## AlS (space group C2/m)
HSE06+D3(BJ) results
highest phonon frequency at q = 0 for the cell used in the calculation: 519.9 cm^-1

## Al3As2Sb (space group I-4m2), biaxial ε∥ = +0.75%, (110) plane
GGA-PBEsol results
E_strain: 0.824 meV/atom
average in-plane stress (tensile positive): 0.714 GPa

## SrMg2P2 (space group I4/mmm)
TM results
formation energy per atom: -0.88 eV/atom

## ZnTe (space group P6422), -1.2% biaxial strain in the (11-20) plane
HSE06 results
theoretical band gap Eg: 1.27 eV
measured: unstrained ZnTe (zincblende, F-43m): band gap 2.3 eV